DFT results

Q: What does r2SCAN on r2SCAN+rVV10 geometries give for a C atom (in C4H10O3P; bonded to 2 H, C and P) of reacted BuPO3H2 (split into C4H10O3P (on Si) and H (on O)) on dried a-SiO2 with strained, exposed Si atoms and 1.4 free OH groups per nm² (surface concentration Γ = 0.69 nm⁻²) (remark: one small patch, and a learned potential made the glass; the surface is metastable, as it has a lower form; other products may be lower)?
A: The Bader charge on C in the ground state is -0.66 e, the final-state Bader charge of C, including the core-hole charge is -1.41 e and the adsorbate's uptake of Bader electrons in response to core ionisation (overstates the charge transfer) is 0.07.

Q: What does r2SCAN on HSE06 geometries give for Cu on Ga's site in β-Ga2O3 in C2/m (charge 0, spin 1, on the Ga site with 6 O at a mean 2.00 Å, about Cs symmetry, nucleus: O with 2 Ga at 1.83 Å and 1 Cu at 1.94 Å, 1.94 Å from the atom with the most spin)?
A: The eQV_zz/h at the ¹⁷O nucleus is 7.44 MHz and the Voronoi spin population of the atom is 0.112 electrons.